Computed values

Formula; Space group; Method; Magnetization M [Bohr magnetons per atom]
barium bismuth oxide Ba5Bi2O2; P4/mmm, tetragonal; HSEsol; 0.00
cubic SrVO3; -; r2SCAN+U; 0.20
CaHf4Se8; R-3m; r2SCAN; 0.00
Cs2NaSbCl6 double perovskite; Fm-3m, cubic; r2SCAN+rVV10; 0.00